compound & space group & case & functional & remark & result \\
\hline
NH$_{2}$/NH-terminated β-Si$_{3}$N$_{4}$(0001) with 6.0 NH$_{2}$ nm⁻² and 6.0 NH nm⁻² & - & surface N atom (bonded to H and Si, and to Si of the adsorbate; accepting an H bond from N, donating an H bond to N; level with the adsorbate-free surface's top heavy atom) beside the adsorbed product of the step N-SiH(NMe2)2* + H → N-SiH(NMe2)(NMeCH2)* + H2 (earlier: SiH(NMe2)3 binds at N-H and loses NMe2 as HNMe2), adsorbed at an areal density of 0.67/nm² & PBEsol ΔSCF on r²SCAN+rVV10 geometries & its lab check passed, but had no case like this; the product may have lower forms & N 1s core ionization energy (relative to the vacuum level of the surface with no adsorbate, calibrated using one experimental peak) 401.36 eV; ΔE$_{B}$(N 1s) relative to the substrate line 0.81 eV \\
Ti & P6$_{3}$/mmc, hexagonal & Li impurity & PBEsol on r²SCAN geometries & the same calculation in r2SCAN missed its lab check on differences between solutes; this route is in doubt & equilibrium activation energy for diffusion by the vacancy mechanism, relative to its most stable site 2.60 eV \\
Zn at the Σ7 symmetric tilt GB with (321) boundary plane and [$\bar{1}$11] rotation axis in fcc Rh & - & 0.81 nm² per solute atom & r2SCAN meta-GGA & not checked against measurements; the host has moments that may be an artifact & E$_{seg}$^FS (substitutional site in bulk Rh → most stable site on either fracture surface, negative = bound) -0.91 eV \\
clean 2×1 surface of pseudomorphic Si$_{0.75}$Ge$_{0.25}$(001) with the Si in-plane lattice parameter (in-plane strain −1.0%) & - & reaction N (adatom) + Si (top layer) → N (top layer) + Si (adatom) (an adatom's exchange into the top layer), A = 2.36 nm² per surface cell & transition-state theory on r²SCAN+rVV10 & not checked against measurements; may be too high, as neighbouring dimers tilt alike at a saddle; one random arrangement of the alloy & log k (base 10, s⁻¹), 400 °C 6.4; log k (base 10, s⁻¹), 600 °C 7.9; log k (base 10, s⁻¹), 800 °C 8.9; log k (base 10, s⁻¹), 1000 °C 9.5 \\
uncoated RuAl(110) substrate & - & ordered monolayer of the phosphonic acid C12H24F3O3P (R-PO(OH)2 → RPO3H* + ½ H2, R = 12,12,12-trifluorododecyl), 3.99 molecules/nm², 1 per cell & optB88-vdW on rev-vdW-DF2 geometries & this kind of calculation missed its lab check; r2SCAN+rVV10's magnetism here may be an artefact; such changes were mostly too negative; noisy by about 0.05 eV & work function change upon coating -0.19 eV \\
alpha-quartz SiO$_{2}$ & - & tin–sulfur defect pair ($\mathrm{Sn_{Si}}$–$\mathrm{S_{O}}$), net magnetization 1 μB (q = +3), 0 μB (q = +2), metastable geometry for q = +3 & HSE06 hybrid DFT & it has rearranged away from the named sites; one charge is never the lowest (negative U); an unsure charge correction & mass-weighted atomic displacement between the relaxed +3 and +2 charge states 3.96 amu^½ Å; ΔR$_{max}$ between charge states +3 and +2 0.33 angstrom \\
C$_{6}$H$_{6}$/Ir(100) & - & - & detailed balance with unit sticking on RPBE//rev-vdW-DF2 & the same calculation in rev-vdW-DF2 missed its lab check on binding energies & log10 of the desorption rate constant in s⁻¹ at 200 °C 2.5; log10 of the desorption rate constant in s⁻¹ at 300 °C 5.1; log10 of the desorption rate constant in s⁻¹ at 400 °C 6.8 \\
HfZrO$_{4}$ (hafnium zirconium oxide) & Pc, monoclinic & fluorine–fluorine defect pair ($\mathrm{F_{O}}$–$\mathrm{F_{O}}$), polar orthorhombic phase, Hf and Zr in alternate (001) planes, charge -1, spin 1/2, on the O site with 1 Hf and 2 Zr at a mean 2.11 Å and the O site with 1 Hf and 2 Zr at a mean 2.11 Å, about C1 symmetry, nucleus: Zr with 6 O at 2.09 to 2.55 Å and 1 F at 2.14 Å, 3.31 Å from the atom with the most spin & DD-PBE0 on HSE06 geometries & not checked against measurements; this charge is never the stable one & e²qQ/h (⁹¹Zr) 35.3 MHz \\
Si-I & - & zinc–platinum defect pair ($\mathrm{Zn_{Si}}$–$\mathrm{Pt_{Si}}$), charge -1, spin 1/2, about Cs symmetry, nucleus: Si with 4 Si at 2.35 to 2.36 Å, 5.9 Å from the atom with the most spin, mean of 2 alike & DD-PBE0 on HSE06 geometries & sensitive to the k-mesh & integrated spin magnetization in the atom's Voronoi volume 0.027 electrons \\
hydroxylated monoclinic ZrO$_{2}$ ($\bar{1}$11) facet with 4.5 μ-OH groups per nm² & - & surface Zr atom (bonded to 6 O, and to N of the adsorbate; 1.6 Å below the adsorbate-free surface's top heavy atom) beside intact adsorbed 1,2,4-triazole, adsorbed at an areal density of 0.75/nm² & r²SCAN ΔSCF on r²SCAN+rVV10 geometries & its lab check passed, but had no case like this; less sure for a transition metal in a compound & ΔE$_{B}$(Zr 3d5/2) relative to the substrate line -0.22 eV; initial-state Zr 3d5/2 chemical shift referenced to the substrate signal -0.33 eV; final-state (screening) contribution to the Zr 3d5/2 binding energy shift from the substrate line 0.11 eV \\
an extra Co atom in amorphous GeSe & - & mean over cells' lowest sites & PBEsol on r²SCAN geometries & not checked against measurements; a learned potential made the glass; an electronic state is unsure; charge or spin leaves the guest in some cells & trap level E$_{t}$ − E$_{v}$ (0/+1) 0.45 eV \\
reaction Ni(tmeda)* → Ni* + tmeda* on Al-terminated Ni2Al3(10-11) & - & tmeda: tetramethylethylenediamine & optB88-vdW//rev-vdW-DF2 & this method puts whole depositions too far uphill & surface reaction energy ΔE, each adsorbate in its own cell 0.19 eV \\